DFT results

[LAK on r²SCAN geometries] amorphous oxide of In and Zn in the atomic ratio 1:5, Zn atom (neighbours O at 1.91, 1.94, 1.99 and 2.00 Å; nearest metal Zn at 2.88 Å; 5.05 Å from the defect) at an O vacancy (charge +1; the missing O was bonded to 4 Zn; nearest metals Zn at 1.9 Å, Zn at 1.9 Å, Zn at 2.0 Å, Zn at 2.1 Å and Zn at 3.5 Å) (remark: not checked against measurements; a learned potential made the glass; it may ionize in a larger cell; the isotropic part lacks core polarization; this form is never the stable one in HSE06): isotropic ⁶⁷Zn hyperfine coupling = 15.6 MHz, principal ⁶⁷Zn hyperfine value (smallest in size) = 14.2 MHz, principal ⁶⁷Zn hyperfine value (middle in size) = 14.8 MHz, principal ⁶⁷Zn hyperfine value (largest in size) = 17.9 MHz
[DFT-r2SCAN] InGaZnO₄ with an amorphous structure, Zn atom (neighbours O at 1.89, 1.99, 2.01 and 2.02 Å; nearest metal Zn at 2.86 Å; 6.54 Å from the defect) at an O vacancy holding one H (charge 0; as H on metal; the missing O was bonded to 2 In and 1 Ga; nearest metals Ga at 2.1 Å, Ga at 2.3 Å, In at 2.5 Å, In at 2.7 Å and In at 3.4 Å) (remark: not checked against measurements; a learned potential made the glass; it may ionize in a larger cell; the isotropic part lacks core polarization; this form is never the stable one in HSE06): isotropic ⁶⁷Zn hyperfine coupling = 32.3 MHz, principal ⁶⁷Zn hyperfine value (smallest in size) = 31.4 MHz, principal ⁶⁷Zn hyperfine value (middle in size) = 31.7 MHz, principal ⁶⁷Zn hyperfine value (largest in size) = 33.9 MHz
[LAK on r²SCAN geometries] non-crystalline In–Ga–Zn oxide with [In]:[Ga]:[Zn] = 2:1:3, Zn atom (neighbours O at 1.89, 1.95 and 1.99 Å; nearest metal In at 2.80 Å; 1.53 Å from the defect) at an O vacancy (charge +1; the missing O was bonded to 1 In and 2 Zn; nearest metals Zn at 1.5 Å, In at 2.0 Å, Zn at 2.6 Å, Zn at 3.3 Å and Zn at 3.4 Å) (remark: not checked against measurements; a learned potential made the glass; it may ionize in a larger cell; the isotropic part lacks core polarization; this form is never the stable one in HSE06): isotropic ⁶⁷Zn hyperfine coupling = 63.9 MHz, principal ⁶⁷Zn hyperfine value (smallest in size) = 54.8 MHz, principal ⁶⁷Zn hyperfine value (middle in size) = 59.6 MHz, principal ⁶⁷Zn hyperfine value (largest in size) = 77.2 MHz
[DFT-r2SCAN] amorphous oxide of In and Zn in the atomic ratio 1:3, Zn atom (neighbours O at 1.91, 1.95 and 1.96 Å; nearest metal Zn at 2.84 Å; 2.03 Å from the defect) at an O vacancy (charge +1; the missing O was bonded to 1 In and 3 Zn; nearest metals Zn at 1.9 Å, Zn at 2.0 Å, Zn at 2.1 Å, In at 2.2 Å and Zn at 3.1 Å) (remark: not checked against measurements; a learned potential made the glass; it may ionize in a larger cell; the isotropic part lacks core polarization; this form is never the stable one in HSE06): isotropic ⁶⁷Zn hyperfine coupling = 61.0 MHz, principal ⁶⁷Zn hyperfine value (smallest in size) = 53.6 MHz, principal ⁶⁷Zn hyperfine value (middle in size) = 57.6 MHz, principal ⁶⁷Zn hyperfine value (largest in size) = 71.9 MHz
[DFT-r2SCAN] non-crystalline In–Ga–Zn oxide with [In]:[Ga]:[Zn] = 1:1:4, Zn atom (neighbours O at 1.98, 1.98 and 1.99 Å; nearest metal Ga at 2.90 Å; 1.92 Å from the defect) at an O vacancy holding one H (charge 0; as H on metal; the missing O was bonded to 1 Ga and 2 Zn; nearest metals Ga at 1.8 Å, Zn at 1.9 Å, Zn at 2.1 Å, Zn at 3.2 Å and Zn at 3.2 Å) (remark: not checked against measurements; a learned potential made the glass; the isotropic part lacks core polarization; this form is never the stable one in HSE06): isotropic ⁶⁷Zn hyperfine coupling = 108 MHz, principal ⁶⁷Zn hyperfine value (smallest in size) = 100 MHz, principal ⁶⁷Zn hyperfine value (middle in size) = 103 MHz, principal ⁶⁷Zn hyperfine value (largest in size) = 120 MHz
[LAK on r²SCAN geometries] amorphous oxide of Ga and Zn in the atomic ratio 2:1, Zn atom (neighbours O at 1.92, 1.97, 2.01 and 2.45 Å; nearest metal Zn at 2.93 Å; 3.8 Å from the defect) at an O vacancy holding one H (charge 0; as H on metal; the missing O was bonded to 2 Ga and 1 Zn; nearest metals Zn at 1.8 Å, Ga at 1.8 Å, Ga at 2.4 Å, Ga at 3.0 Å and Ga at 3.3 Å) (remark: not checked against measurements; a learned potential made the glass; the isotropic part lacks core polarization; this form is never the stable one in HSE06): isotropic ⁶⁷Zn hyperfine coupling = -14.7 MHz, principal ⁶⁷Zn hyperfine value (smallest in size) = -14.1 MHz, principal ⁶⁷Zn hyperfine value (middle in size) = -14.8 MHz, principal ⁶⁷Zn hyperfine value (largest in size) = -15.1 MHz
[HSE06 on r²SCAN geometries] amorphous oxide of Ga and Zn in the atomic ratio 1:2, Zn atom (neighbours O at 1.87, 1.93 and 1.94 Å; nearest metal Ga at 2.79 Å; 1.6 Å from the defect) at an O vacancy (charge +1; the missing O was bonded to 1 Ga and 2 Zn; nearest metals Zn at 1.6 Å, Ga at 1.8 Å, Zn at 2.4 Å, Ga at 3.2 Å and Zn at 3.4 Å) (remark: not checked against measurements; a learned potential made the glass; the isotropic part lacks core polarization; this form is never the stable one in HSE06): isotropic ⁶⁷Zn hyperfine coupling = 101 MHz, principal ⁶⁷Zn hyperfine value (smallest in size) = 89.0 MHz, principal ⁶⁷Zn hyperfine value (middle in size) = 92.0 MHz, principal ⁶⁷Zn hyperfine value (largest in size) = 121 MHz
[DFT-r2SCAN] amorphous oxide of Ga and Zn in the atomic ratio 1:1, Zn atom (neighbours O at 1.94, 1.95, 1.98 and 2.11 Å; H at 1.90 Å; nearest metal Zn at 2.69 Å; 1.9 Å from the defect) at interstitial H (charge 0; as H on metal; nearest metals Zn at 1.7 Å, Zn at 1.9 Å, Ga at 3.1 Å, Zn at 3.4 Å and Ga at 3.6 Å) (remark: a learned potential made the glass; the structure isn't a minimum in HSE06; the isotropic part lacks core polarization; this form is never the stable one in HSE06): isotropic ⁶⁷Zn hyperfine coupling = -42.2 MHz, principal ⁶⁷Zn hyperfine value (smallest in size) = -33.5 MHz, principal ⁶⁷Zn hyperfine value (middle in size) = -38.6 MHz, principal ⁶⁷Zn hyperfine value (largest in size) = -54.5 MHz
[DFT-r2SCAN] non-crystalline In–Ga–Zn oxide with [In]:[Ga]:[Zn] = 1:1:2, Zn atom (neighbours O at 1.87, 1.90 and 1.93 Å; nearest metal Ga at 2.86 Å; 1.94 Å from the defect) at an O vacancy (charge +1; the missing O was bonded to 2 In and 2 Zn; nearest metals Zn at 1.9 Å, In at 2.0 Å, In at 2.5 Å, Zn at 3.0 Å and Ga at 3.4 Å) (remark: not checked against measurements; a learned potential made the glass; the isotropic part lacks core polarization; this form is never the stable one in HSE06): isotropic ⁶⁷Zn hyperfine coupling = 25.2 MHz, principal ⁶⁷Zn hyperfine value (smallest in size) = 18.4 MHz, principal ⁶⁷Zn hyperfine value (middle in size) = 20.1 MHz, principal ⁶⁷Zn hyperfine value (largest in size) = 36.9 MHz
[HSE06 on r²SCAN geometries] non-crystalline In–Ga–Zn oxide with [In]:[Ga]:[Zn] = 4:1:1, Zn atom (neighbours O at 1.94, 1.94, 2.02 and 2.13 Å; H at 1.73 Å; nearest metal Zn at 2.66 Å; 1.73 Å from the defect) at interstitial H (charge 0; as H on metal; nearest metals Zn at 1.7 Å, In at 2.7 Å, In at 2.7 Å, In at 2.8 Å and In at 3.0 Å) (remark: a learned potential made the glass; the isotropic part lacks core polarization; this form is never the stable one in HSE06): isotropic ⁶⁷Zn hyperfine coupling = -79.8 MHz, principal ⁶⁷Zn hyperfine value (smallest in size) = -65.4 MHz, principal ⁶⁷Zn hyperfine value (middle in size) = -78.2 MHz, principal ⁶⁷Zn hyperfine value (largest in size) = -95.6 MHz
[DFT-r2SCAN] amorphous oxide of Ga and Zn in the atomic ratio 5:1, Zn atom (neighbours O at 1.96, 1.97, 1.98 and 2.06 Å; H at 1.85 Å; nearest metal Ga at 2.96 Å; 1.85 Å from the defect) at an O vacancy holding one H (charge 0; as H on metal; the missing O was bonded to 2 Ga and 1 Zn; nearest metals Ga at 1.6 Å, Ga at 1.8 Å, Zn at 2.2 Å, Ga at 2.9 Å and Ga at 3.1 Å) (remark: not checked against measurements; a learned potential made the glass; it may ionize in a larger cell; the isotropic part lacks core polarization; this form is never the stable one in HSE06): isotropic ⁶⁷Zn hyperfine coupling = 29.8 MHz, principal ⁶⁷Zn hyperfine value (smallest in size) = 27.0 MHz, principal ⁶⁷Zn hyperfine value (middle in size) = 28.2 MHz, principal ⁶⁷Zn hyperfine value (largest in size) = 34.3 MHz
[LAK on r²SCAN geometries] non-crystalline In–Ga–Zn oxide with [In]:[Ga]:[Zn] = 1:3:2, Zn atom (neighbours O at 1.92, 1.94 and 2.21 Å; H at 1.65 Å; nearest metal Zn at 2.93 Å; 1.65 Å from the defect) at an O vacancy holding one H (charge 0; as H on metal; the missing O was bonded to 1 In, 1 Ga and 1 Zn; nearest metals Zn at 1.9 Å, In at 2.2 Å, Ga at 2.9 Å, Zn at 3.3 Å and Zn at 3.7 Å) (remark: not checked against measurements; a learned potential made the glass; the isotropic part lacks core polarization; this form is never the stable one in HSE06): isotropic ⁶⁷Zn hyperfine coupling = 63.8 MHz, principal ⁶⁷Zn hyperfine value (smallest in size) = 60.2 MHz, principal ⁶⁷Zn hyperfine value (middle in size) = 61.5 MHz, principal ⁶⁷Zn hyperfine value (largest in size) = 69.6 MHz
[LAK on r²SCAN geometries] amorphous oxide of Ga and Zn in the atomic ratio 1:5, metal with the most spin at an O vacancy (charge +1) (remark: not checked against measurements; a learned potential made the glass; the isotropic part lacks core polarization; such forms are almost never the stable ones; some sites may ionize in a larger cell): isotropic ⁶⁷Zn hyperfine coupling (mean over 14 sites where that is Zn) = 287 MHz, isotropic ⁶⁷Zn hyperfine coupling (lowest of 14 sites where that is Zn) = 130 MHz, isotropic ⁶⁷Zn hyperfine coupling (highest of 14 sites where that is Zn) = 556 MHz, scatter (1σ) of the isotropic ⁶⁷Zn hyperfine coupling (over 14 sites where that is Zn) = 116 MHz
[HSE06 on r²SCAN geometries] non-crystalline In–Ga–Zn oxide with [In]:[Ga]:[Zn] = 1:3:6, Zn atom (neighbours O at 2.00, 2.02, 2.03, 2.10 and 2.29 Å; H at 1.79 Å; nearest metal Ga at 2.87 Å; 1.79 Å from the defect) at interstitial H (charge 0; as H on metal; nearest metals Zn at 1.8 Å, Ga at 2.8 Å, Zn at 2.9 Å, Zn at 3.0 Å and Zn at 3.2 Å) (remark: a learned potential made the glass; the structure isn't a minimum in HSE06; the isotropic part lacks core polarization; this form is never the stable one in HSE06): isotropic ⁶⁷Zn hyperfine coupling = -7.7 MHz, principal ⁶⁷Zn hyperfine value (smallest in size) = 14.1 MHz, principal ⁶⁷Zn hyperfine value (middle in size) = -15.5 MHz, principal ⁶⁷Zn hyperfine value (largest in size) = -21.6 MHz
[LAK on r²SCAN geometries] amorphous oxide of In and Zn in the atomic ratio 1:1, Zn atom (neighbours O at 2.03, 2.05, 2.06 and 2.08 Å; H at 1.82 Å; nearest metal Zn at 2.97 Å; 1.82 Å from the defect) at interstitial H (charge 0; as H on metal; nearest metals Zn at 1.8 Å, Zn at 1.8 Å, Zn at 2.9 Å, Zn at 3.1 Å and In at 3.6 Å) (remark: a learned potential made the glass; the isotropic part lacks core polarization; this form is never the stable one in HSE06): isotropic ⁶⁷Zn hyperfine coupling = -38.8 MHz, principal ⁶⁷Zn hyperfine value (smallest in size) = -27.5 MHz, principal ⁶⁷Zn hyperfine value (middle in size) = -36.3 MHz, principal ⁶⁷Zn hyperfine value (largest in size) = -52.6 MHz
[DFT-r2SCAN] non-crystalline In–Ga–Zn oxide with [In]:[Ga]:[Zn] = 10:1:1, Zn atom (neighbours O at 1.95, 1.98, 2.00 and 2.08 Å; H at 1.75 Å; nearest metal In at 3.07 Å; 1.75 Å from the defect) at interstitial H (charge 0; as H on metal; nearest metals Zn at 1.7 Å, In at 2.2 Å, In at 2.8 Å, In at 3.0 Å and Ga at 3.2 Å) (remark: a learned potential made the glass; the structure isn't a minimum in HSE06; the isotropic part lacks core polarization; this form is never the stable one in HSE06): isotropic ⁶⁷Zn hyperfine coupling = -38.4 MHz, principal ⁶⁷Zn hyperfine value (smallest in size) = -22.6 MHz, principal ⁶⁷Zn hyperfine value (middle in size) = -38.0 MHz, principal ⁶⁷Zn hyperfine value (largest in size) = -54.7 MHz
[HSE06 on r²SCAN geometries] amorphous oxide of In and Zn in the atomic ratio 1:2, Zn atom (neighbours O at 1.91, 1.95, 1.99 and 2.02 Å; nearest metal Zn at 2.91 Å; 2.35 Å from the defect) at interstitial H (charge 0; as H on metal; nearest metals Zn at 1.7 Å, In at 2.2 Å, Zn at 2.3 Å, Zn at 2.7 Å and In at 3.2 Å) (remark: a learned potential made the glass; the structure isn't a minimum in HSE06; the isotropic part lacks core polarization; this form is never the stable one in HSE06): isotropic ⁶⁷Zn hyperfine coupling = -9.4 MHz, principal ⁶⁷Zn hyperfine value (smallest in size) = -7.6 MHz, principal ⁶⁷Zn hyperfine value (middle in size) = -9.3 MHz, principal ⁶⁷Zn hyperfine value (largest in size) = -11.3 MHz
[DFT-r2SCAN] non-crystalline In–Ga–Zn oxide with [In]:[Ga]:[Zn] = 5:1:6, Zn atom (neighbours O at 1.86, 1.95 and 1.98 Å; H at 1.75 Å; nearest metal Zn at 2.60 Å; 1.75 Å from the defect) at an O vacancy holding one H (charge 0; as H on metal; the missing O was bonded to 2 In and 2 Zn; nearest metals Zn at 1.9 Å, Zn at 2.1 Å, In at 2.1 Å, In at 2.3 Å and In at 3.7 Å) (remark: not checked against measurements; a learned potential made the glass; the isotropic part lacks core polarization; this form is never the stable one in HSE06): isotropic ⁶⁷Zn hyperfine coupling = 1.9 MHz, principal ⁶⁷Zn hyperfine value (smallest in size) = -1.9 MHz, principal ⁶⁷Zn hyperfine value (middle in size) = -6.5 MHz, principal ⁶⁷Zn hyperfine value (largest in size) = 14.1 MHz
[DFT-r2SCAN] non-crystalline In–Ga–Zn oxide with [In]:[Ga]:[Zn] = 2:3:1, Zn atom (neighbours O at 1.87, 1.93 and 1.99 Å; nearest metal Ga at 3.06 Å; 2.1 Å from the defect) at an O vacancy holding one H (charge 0; as H on metal; the missing O was bonded to 2 Ga and 1 Zn; nearest metals Zn at 2.1 Å, In at 2.1 Å, In at 2.5 Å, Ga at 3.2 Å and Ga at 3.6 Å) (remark: not checked against measurements; a learned potential made the glass; the isotropic part lacks core polarization; this form is never the stable one in HSE06): isotropic ⁶⁷Zn hyperfine coupling = 26.3 MHz, principal ⁶⁷Zn hyperfine value (smallest in size) = 20.9 MHz, principal ⁶⁷Zn hyperfine value (middle in size) = 24.7 MHz, principal ⁶⁷Zn hyperfine value (largest in size) = 33.3 MHz
[DFT-r2SCAN] amorphous In-Ga-Zn oxide (In:Ga:Zn = 3:1:2), Zn atom (neighbours O at 1.85, 1.88 and 1.93 Å; nearest metal Ga at 2.78 Å; 2.17 Å from the defect) at an O vacancy (charge +1; the missing O was bonded to 1 In and 2 Zn; nearest metals In at 2.0 Å, Zn at 2.1 Å, Zn at 2.2 Å, In at 3.3 Å and Ga at 3.5 Å) (remark: not checked against measurements; a learned potential made the glass; the isotropic part lacks core polarization; this form is never the stable one in HSE06): isotropic ⁶⁷Zn hyperfine coupling = 12.2 MHz, principal ⁶⁷Zn hyperfine value (smallest in size) = 8.0 MHz, principal ⁶⁷Zn hyperfine value (middle in size) = 10.2 MHz, principal ⁶⁷Zn hyperfine value (largest in size) = 18.4 MHz